DFT results

Crystal	Symmetry	Case	Method	Heat of solution of Ge on Si's site [eV]	Heat of solution of Ge on Si's site at saturation [eV]	Change of volume by one atom of Ge on Si's site [Å³]
Fe3NiSi4	R3	dilute Ge solute	r²SCAN	0.61	0.61	2.8